When Al1 In5 P6 in P4̄m2, No. 115 is calculated with GFN1-xTB (tight binding) (remark: without LO-TO splitting), the maximum zone-center phonon frequency (no LO-TO splitting) is 366 cm-1. We ran PET-OMat-S+D3(BJ) (machine-learned potential) on Br2 Cl4 Cs2 Se1 in I4/mmm, No. 139 (remark: without LO-TO splitting) and found that its maximum zone-center phonon frequency (no LO-TO splitting) is 256 cm-1. We ran PET-MAD-S 1.6 (machine-learned potential) on B6 N1 P5 in P3m1, No. 156 (remark: without LO-TO splitting) and found that its maximum zone-center phonon frequency (no LO-TO splitting) is 1005 cm-1. We ran DFT-PBEsol on Al2In2P3As in P3m1 (remark: without LO-TO splitting) and found that its maximum zone-center phonon frequency (no LO-TO splitting) is 428 cm-1. When Ta4CoSi in I422 (+0.8% uniaxial strain along [110]) is calculated with DFT-r2SCAN (remark: without LO-TO splitting), the maximum zone-center phonon frequency (no LO-TO splitting) is 431 cm-1. We ran DFT-r2SCAN on Fe1 Nb1 Pt2 in P4/mmm, No. 123 (using the NbZnPt₂ cell parameters) (remark: without LO-TO splitting) and found that its maximum zone-center phonon frequency (no LO-TO splitting) is 166 cm-1. We ran DFT-PBEsol on Bi1 Cs1 F6 Hg1 in P3, No. 143 (remark: without LO-TO splitting) and found that its maximum zone-center phonon frequency (no LO-TO splitting) is 385 cm-1. When Ba2 Ca1 Sb2 Sc1 in P4̄m2, No. 115 is calculated with HISS (remark: without LO-TO splitting), the maximum zone-center phonon frequency (no LO-TO splitting) is 222 cm-1.